{"compound": "CuAu-ordered Ga0.5Al0.5As", "method": "r²SCAN", "bulk elastic modulus [GPa]": 74}